Simulation summary

formula & symmetry & case & theory & remark & result & observed \\
\hline
AgHgI2 (silver mercury iodide) & P3m1 & - & DFT (PBEsol) & - & density of states within about 0.2 eV of the Fermi level 0.935 states/eV per atom; mean Fermi velocity 2.126 10⁵ m/s & - \\
PbMoSe4 & P3m1 & - & DFT-LDA & - & density of states within about 0.2 eV of the Fermi level 0.704 states/eV per atom & - \\
Mg2H2GeO5 & Imm2 & - & DFT-LDA & - & calculated smallest direct gap 3.768 eV & - \\
B2NAs & C2/m & - & rVV10 & - & volume 11.3 Å³ per atom & - \\
IrNi3Ge2Si2 & Pm & biaxial ε∥ = +3%, (001) plane & revPBE & - & density of states within about 0.2 eV of the Fermi level 0.326 states/eV per atom; energy relative to the unstrained cell 16.58 meV/atom; mean in-plane stress, positive in tension 6.107 GPa & - \\
Ba2SrTi3O9 & Cm & +2.25% biaxial strain in the (001) plane & DFT (PBEsol) & - & calculated band gap 2.23 eV & - \\
PbSi4C4Sn & P3m1 & (0001) biaxial strain, ε∥ = +2.4%, ε⊥ = 0 & rev-vdW-DF2 & - & calculated band gap 0.00 eV & - \\
Pb-Sn compound PbSn & R-3m & biaxial ε∥ = -3%, (10-10) plane & PW91 & - & density of states within about 0.2 eV of the Fermi level 0.533 states/eV per atom; mean Fermi velocity 12.93 10⁵ m/s & - \\
InWO3 & Pm-3m & +1.5% uniaxial strain along [001] & DFT (PBEsol) & doubtful & density of states within about 0.2 eV of the Fermi level 0.242 states/eV per atom & - \\
GaAl7As8 & P-4m2 & - & PET-OMat-S+D3(BJ) (machine-learned potential) & - & volume 22.8 Å³ per atom & - \\
Ge2CO6 & C2 & (001) biaxial strain, ε∥ = +1.6%, ε⊥ = 0 & SevenNet-l3i5+D3(BJ) (machine-learned potential) & - & energy relative to the unstrained cell 2.721 meV/atom; mean in-plane stress, positive in tension 2.329 GPa & - \\
ordered CsI0.5Br0.5 & P4/mmm & - & GW (G₀W₀@PBEsol) & - & calculated smallest direct gap 5.762 eV & - \\
CuAlCr4S8 & F-43m & at 4 GPa & DFT (PBEsol) & - & volume 16.3 Å³ per atom & - \\
ZrN (zirconium nitride) & Fm-3m & lattice parameters set to TiN values & DFT (PBEsol) & without LO-TO splitting & highest zone-center phonon 739 cm⁻¹ & - \\
AgInPb2 & P-6m2 & - & MACE-MPA-0 (machine-learned potential) & - & bulk modulus 35 GPa & - \\
ScSbSeTe2 & - & 2D form & SevenNet-0 (machine-learned potential) & without LO-TO splitting & highest zone-center phonon 202 cm⁻¹ & - \\
GaAs (gallium arsenide) & - & 2D form & r2SCAN+D4 & - & ionization energy 5.39 eV & - \\
InAl3AsP3 & Cm & - & HSE06@PBE & - & calculated smallest direct gap 2.464 eV & - \\
Ag5PS4I2 & Amm2 & (001) biaxial strain, ε∥ = +2%, ε⊥ = 0 & HSE06@PBE & - & calculated smallest direct gap 2.365 eV & - \\
Li-Zr-Ni-In compound LiZr2NiIn & Cmmm & biaxial ε∥ = +1%, (001) plane & DFT (PBE) & - & lattice constant a 10.23 Å; lattice constant b 10.53 Å; lattice constant c 3.468 Å; density 6.451 g/cm³; mean distance to the nearest neighbour 2.644 Å; shortest distance from Zr to its first shell of neighbours 2.545 Å & - \\
Mo3ReS8 (molybdenum rhenium sulfide) & Pmm2 & biaxial ε∥ = -1%, (010) plane & DFT-LDA & - & density of states within about 0.4 eV of the Fermi level 0.251 states/eV per atom & - \\
InAlNSb & P3m1 & uniaxial strain ε = +1% along [0001] & r2SCAN+SOC & - & volume 21.7 Å³ per atom & - \\
MnMoSi2 & P21 & - & revPBE & doubtful: it includes the strain energy of another functional's geometry & formation energy -0.34 eV per atom & - \\
InN & F-43m & - & rev-vdW-DF2 & - & transverse speed of sound in a polycrystal 2.736 km/s; elastic Debye temperature 363.2 K & InN (wurtzite, P63mc): Debye temperature 660 K (calorimetric, calorimetry) \\